Calculated properties

crystal & symmetry & system & functional & surface energy relative to the bulk and H2 molecules [J/m²] \\
\hline
germanium (Ge) & Ia$\bar{3}$ & (110) face, 7.4 Å film, hydrogen-capped & MACE-MPA-0 (machine-learned potential) & 0.232 \\
(110)-oriented zinc-blende SiGe surface & - & 5.9 Å film, hydrogen-capped & DFT (r2SCAN) & 0.226 \\